a single Cu adatom at an A step (with a square microfacet) of Zn(0001) by r²SCAN+rVV10 (remark: the adatom is metastable, as it's lower once it enters or rearranges the surface) → nearest-neighbor Zn distance at the step foot 2.42 Å, Bader partial charge at the base of the step -0.16 e, absolute value of the Hirshfeld magnetic moment at the step's foot 0.00 μ_B